{"compound": "ZrHfSe4", "space_group": "R-3m", "method": "DFT (PBEsol)", "average volume per atom [Å^3/atom]": 21}